DFT results

rev-vdW-DF2 gives Al(N(CH3)2)(Me-amd) adsorbed on Al/Co-terminated CoAl(110) (Me-amd: N,N'-dimethylacetamidinate) a shortest Al–Co bond length between adsorbate and surface of 2.31 Å, a nearest-neighbor distance from adsorbate Al to surface Al of 2.81 Å, a shortest N–Al bond length between adsorbate and surface of 2.08 Å, a longest Al–N bond in the adsorbed species of 1.95 Å, a longest C–N bond in the adsorbed species of 1.48 Å and an Al–C bond length in the adsorbate of 2.35 Å.